We ran r2SCAN with semicore states on an In atom (bonded to 4 O at 2.03 to 2.09 Å) in amorphous InGaZnO4 of low density (4.75 g/cm³) (defect-free, quenched sample 4) (remark: such values missed their lab check, which had only other elements; a learned potential made the glass) and found that its C_Q(¹¹⁵In) is 188 MHz.
We ran HSE06 ΔSCF on r2SCAN+rVV10 geometries on a surface N atom (bonded to 2 H and Si, and to Si of the adsorbate; donating an H bond to N; level with the adsorbate-free surface's top heavy atom) beside intact adsorbed SiH2Cl2 on Si(100)-(2×1) with every dimer capped by one NH$_2$ and one H, the NH$_2$ groups aligned on one side of the row (surface coverage 0.85 nm⁻²) (remark: its lab check passed, but had no case like this; at best metastable, as a reacted form is lower) and found that its N 1s core ionization energy (relative to the vacuum level of the surface with no adsorbate, calibrated using one experimental peak) is 403.21 eV.
When the band of the antisymmetric Si-O stretch of O bonded to C and Si (mixed with the skeletal bend at Si bonded to C and three O; one mode per cell) at the reacting site after the step O-H* + Si(nPr)(OMe)3 → O-Si(nPr)(OMe)2* + MeOH on α-cristobalite SiO2(101) with 4.9 single silanols per nm² (1.6 nm² cell) is calculated with rev-vdW-DF2 (remark: such values missed their lab check in r2SCAN+rVV10; the product may have lower forms), the harmonic vibrational frequency is 772 1/cm.
We ran rev-vdW-DF2 on O2 adsorbed on Ru(0001) precovered with 1.3 (EtCp) per nm² (1.59 nm² cell) (remark: this method missed its lab check on clean surfaces; an adsorbed state may be short-lived; only a state on top of the layer, and a chemisorbed one may have been missed) and found that its E$_{ad}$ (negative = bound) is -0.18 eV.
We ran HSE06 at r2SCAN's lattice on C on O's site next to Mg on Hf's site in monoclinic HfO2 (P21/c) (charge +2, at a 3-fold site of O, C1 symmetry, local vibrational mode: the highest of 3, mainly a stretch of O-C) (remark: its lab check passed, but had no case like this) and found that its harmonic frequency is 1352 1/cm.
We ran scalar-relativistic ωB97M-V on an isolated neutral S–Ge atom pair (zero of energy at infinitely separated atoms, lowest electronic state obtained) (remark: not checked against measurements) and found that its interaction potential at an internuclear distance of 1.1 Å is 50.10 eV, its interaction potential at an internuclear distance of 1.2 Å is 30.87 eV, its interaction potential at an internuclear distance of 1.3 Å is 17.60 eV, its interaction potential at an internuclear distance of 1.4 Å is 8.584 eV, its interaction potential at an internuclear distance of 1.5 Å is 2.619 eV and its interaction potential at an internuclear distance of 1.6 Å is -1.200 eV.
We ran HSE on N on the Si site (N$_{Si}$) in beta-silicon nitride (P6$_3$/m) (lowest formation energy configuration for each q) (remark: the supercell may bias an open shell's anisotropy; not checked against measurements) and found that its formation energy sensitivity to equibiaxial tensile strain in the (001) plane for the defect with charge 0, ∂E$_{form}$/∂ε is 267 meV/%, its strain derivative of the defect formation energy for uniaxial stress along [100] (tensile strain positive), charge state 0, minimum over defect orientations is 50 meV/% and its highest slope of formation energy vs. tensile strain among defect orientations, uniaxial stress along [100], charge 0 is 130 meV/%.
When tetragonal (P42/nmc) HfO$_2$ doped with 6.25 at.% Ti (cation basis) (0 GPa, Hf$_{30}$Ti$_2$O$_{64}$ quasirandom supercell, single configuration) is calculated with r2SCAN+rVV10 (remark: this method missed its lab check), the total energy difference with respect to the polar Pca2_1 polymorph is 62.0 meV per formula unit.